formula; symmetry; system; functional; remark; result
gaseous Cu(allyl)2; -; name: bis(allyl)copper; ωB97M-V//ωB97X-D3(BJ); "not checked against measurements; spin-contaminated"; vertical ionization potential 6.32 eV
the gas-phase dissociative electron attachment e⁻ + Ph → C6H4⁻ (SMILES c1ccccc#1) + H; -; parent molecule: phenyl radical; CCSD(T)//ωB97X-D3(BJ); not checked against measurements; thermodynamic threshold (T = 0 K) 2.88 eV
OH-terminated amorphous Ta2O5 (4.7 OH/nm²); -; reaction O-H* + AlEt3 → O-AlEt2* + C2H6 (first ligand exchange), 1.27 nm² cell; HSE06-D3(BJ)//r2SCAN+rVV10; "not checked against measurements; one patch of a glass that a learned potential made"; "adsorption energy before reaction (negative if bound) -2.18 eV; E_rxn (separated products vs. separated reactants) -3.39 eV; energy of the separated products relative to the separated reactants, at the best site found -3.67 eV; ΔE_rxn from the separated reactants to the adsorbed products, prior to desorption -2.79 eV"
In-Zn-O in the amorphous phase (In:Zn at. ratio 1:3); -; "O atom (bonded to 1 In and 3 Zn; 3.73 Å from the defect) at interstitial H (charge -1; as H on metal; nearest metals Zn at 1.6 Å, Zn at 1.9 Å, In at 2.9 Å, Zn at 3.0 Å and Zn at 3.0 Å)"; r2SCAN; "not checked against measurements; a learned potential made the glass; usually not the lowest form at this charge; without the cell's charged background, about 0.2 eV higher per unit of positive charge; with the core hole its sign may differ"; "initial-state O 1s core-level binding energy shift relative to the O average in the defect-free film 0.31 eV; initial-state ΔBE(O 1s) vs. the same atom without the defect 0.16 eV"
ruthenium cluster containing 6 atoms on alpha-cristobalite SiO2(101), single silanol density 4.9 per nm²; -; lowest flat-lying form; r2SCAN+rVV10; "the program warned about an electronic state; the flat form isn't level"; "shortest Ru-Ru bond length in the cluster 2.14 angstrom; shortest interatomic distance to O in the surface 2.15 angstrom; total Bader charge of the cluster 0.18 e; total Hirshfeld spin moment of the cluster 3.8 μB; cluster/support interaction energy with the isolated cluster kept at its adsorbed geometry (positive for attraction) 2.30 eV"
zinc-blende-type AlN alloyed with Be and Si at cation fractions of 12.5% and 12.5%, respectively; -; stress-free, one quasi-random Al36Be6Si6N48 cell; r2SCAN+rVV10; not checked against measurements; cell length a 4.295 angstrom
zincblende zinc telluride; -; substitutional Zr on the Zn site, in the growth that favours it most, with chemical potentials relative to the elements of -1.23 eV for Zr and -0.08 eV for Zn; r2SCAN+rVV10 with HSE06 band edges; not checked against measurements; "formation energy in the +2 charge state with the Fermi level at the valence band maximum 0.27 eV; formation energy in the +1 charge state with the Fermi level at the valence band maximum 0.97 eV; formation energy in the 0 charge state with the Fermi level at the valence band maximum 2.30 eV; formation energy in the -1 charge state with the Fermi level at the valence band maximum 4.29 eV; formation energy in the -2 charge state with the Fermi level at the valence band maximum 6.94 eV; formation energy in the -3 charge state with the Fermi level at the valence band maximum 9.56 eV"
O interstitial in amorphous In-Zn-O (In:Zn = 2:1); -; charge -2, as an oxide ion, with O bonded to Zn at 1.94 Å, Zn at 2.00 Å, In at 2.12 Å, In at 2.26 Å; r2SCAN; a learned potential made the glass; "harmonic wavenumber of the highest localised defect vibration (host immobilised) 583 cm⁻¹; Bader charge q_Bader of that O -1.30 e"
loss of Cl⁻ from gaseous SiF2Cl2⁻ to give SiF2Cl; -; -; ωB97M-V//ωB97X-D3(BJ); not checked against measurements; ΔE_diss(0 K) 1.86 eV
zincblende GeSi; -; complex formed by H at an interstitial site and O at an interstitial site, an ordered alloy, charge +1, C1 symmetry, local vibrational mode: the 3rd highest of 5 found about its light atoms; RPBE at r2SCAN's lattice; further local modes may be missing; ω_harm (64-site cell, 1 k-point) 716 cm⁻¹
wurtzite AlN with La on 16.7% of the cation sites; -; (0001) film at -1% biaxial strain, one quasi-random Al40La8N48 cell, single domain; LDA; the same calculation in r2SCAN+rVV10 missed its lab check; piezoelectric charge constant d33,f of a clamped film, perpendicular to the film plane 3.89 pm/V
(2×1)-O/Mo(110) with 1/2 ML of O at 3-fold sites; -; full inhibitor layer of butanethiol (bound by BuSH → C4H9S* + ½ H2), 1.82 nm² cell, 5.0 molecules per nm²; r2SCAN+rVV10; -; Φ 3.28 eV
the reaction Me-amd* + HCOOH* → HMe-amd* + HCOO* on Ru(10-11); -; HMe-amd: N,N'-dimethylacetamidine, Me-amd: N,N'-dimethylacetamidinate; harmonic transition-state theory on RPBE//rev-vdW-DF2; -; "log₁₀(k_1/s⁻¹), forward step, per site with θ = 1 for each adsorbed reactant, T = 200 °C 7.4; log₁₀(k_1/s⁻¹), forward step, per site with θ = 1 for each adsorbed reactant, T = 300 °C 8.4; log₁₀(k_1/s⁻¹), forward step, per site with θ = 1 for each adsorbed reactant, T = 400 °C 9.0; log10(k_rev/s⁻¹) at 300 °C, per site at unit coverages -0.1"
bare RuAl(110) surface; -; "Cl atom (in Cl3W; bonded to W; one of 2 alike) of reacted WCl5 (split into Cl3W (on Al and Ru) and 2 × Cl (on Al and Ru)), coverage 1.00 per nm²"; r2SCAN+rVV10; other products may be lower; "bond length d(Cl-W) 2.27 angstrom; z coordinate relative to the highest non-hydrogen atom of the slab without adsorbate 3.3 angstrom"
reaction cyclo[C(CH2CH3)CH2CH2CHCH]* → EtCpH* + H* on Ir(111); -; EtCpH: 1-ethylcyclopentadiene; harmonic transition-state theory on RPBE//rev-vdW-DF2; -; "log10 of the forward rate coefficient in s⁻¹ at 200 °C 9.2; log10 of the forward rate coefficient in s⁻¹ at 300 °C 9.8; log10 of the forward rate coefficient in s⁻¹ at 400 °C 10.3; log10(k_rev/s⁻¹) at 300 °C, per site at unit coverages 6.0"
N(CH3)3 adsorbed on Al/Ni-terminated NiAl(110); -; -; r2SCAN+rVV10//rev-vdW-DF2; the same calculation in rev-vdW-DF2 missed its lab check on binding energies; "free energy of adsorption with harmonic vibrational contributions at 200 °C and 10 Pa 0.18 eV; free energy of adsorption with harmonic vibrational contributions at 300 °C and 10 Pa 0.43 eV; free energy of adsorption with harmonic vibrational contributions at 400 °C and 10 Pa 0.68 eV"
in-plane diffusion of N in the Σ = 7 (321)[-111] symmetric tilt grain boundary of Rh (fcc); -; -; PBEsol; the same calculation in r2SCAN missed its lab check; E_segr vs the solute in its ground-state site in bulk Rh (<0 = bound) -0.92 eV
lone potassium (K) atom on free-standing monolayer h-BN with a six-atom vacancy (one ring) singly H-terminated at each of 6 rim atoms; -; -; RPBE on r2SCAN+rVV10 geometries; the same calculation in r2SCAN+rVV10 missed its lab check; "adsorption energy at the most stable site, relative to the isolated atom (positive = bound) -0.05 eV; ΔE_TS for atom permeation, referenced to the gas-phase atom 1.71 eV; energy of the lowest-energy site referenced to the adatom on the pristine sheet -0.03 eV; transition-state energy of through-layer migration, adatom on the pristine layer as reference 1.63 eV"
reaction of NH3 with SiF(OH)3 in water to give HF and Si(OH)3(NH2); -; undissociated molecules at 1 mol/L in pure water, no explicit solvent; PBE0-D3(BJ)/SMD//B3LYP-D4; "checked against only a few measurements; the continuum hydrates HF too weakly"; ΔG of reaction (25 °C) 75.1 kJ mol⁻¹
gas-phase dissociative electron attachment e⁻ + ZnEtI → ZnI⁻ + C2H5; -; -; CCSD(T)//ωB97X-D3(BJ); not checked against measurements; thermodynamic threshold (T = 0 K) 0.63 eV
a-Al2O3 with a surface OH coverage of 7.2 per nm²; -; "MoO2Cl2 adsorbed on a full inhibitor layer of butylamine (bound by BuNH2 + OH* → C4H10N* + H2O; 3.6 per nm²), 1.11 nm² cell"; transition-state theory on rev-vdW-DF2//r2SCAN+rVV10; "not checked against measurements; one patch of a glass that a learned potential made; the slab has a lower form; with estimated vibrations"; "activation energy for molecular desorption from the Arrhenius equation at 400 °C 0.76 eV; 250 °C rate constant for desorption as the intact molecule, as log10(k/s⁻¹) 10.4; 400 °C rate constant for desorption as the intact molecule, as log10(k/s⁻¹) 12.1; 550 °C rate constant for desorption as the intact molecule, as log10(k/s⁻¹) 13.1"
wurtzite zinc oxide; P6_3mc, No. 186; oxygen–zinc divacancy, charge 0, atom: O with 3 Zn at 1.88 to 1.89 Å, 2.1 Å from the defect; r2SCAN; -; "ground-state q_Bader(O) -1.24 e; O Bader charge variation ΔQ with respect to the perfect lattice 0.03 e"
amorphous 1:1:4 indium-gallium-zinc oxide; -; "Zn atom (bonded to 4 O; 3.66 Å from the defect) at interstitial H (charge -1; as a hydroxyl; nearest metals Zn at 2.2 Å, Zn at 2.7 Å, In at 2.7 Å, Zn at 2.7 Å and Zn at 2.8 Å)"; HSE06 on r2SCAN geometries; "such values missed their lab check; a learned potential made the glass; it may ionize in a larger cell; metals trap two of the electrons, and in HSE06 such forms are almost never as stable as charge +1"; ⁶⁷Zn quadrupolar coupling constant C_Q -26.1 MHz
the 180° domain wall on (21-30) in wurtzite MgS; -; an IDB* with a kink every 2½ cells, whose step moves those kinks, at +3% biaxial strain across the polar axis; r2SCAN+rVV10; -; "mean bond length d_av of Mg away from the domain wall 2.472 angstrom; d_mean(Mg) at the domain wall 2.474 angstrom; average Mg bond length in the activated state for wall propagation 2.486 angstrom"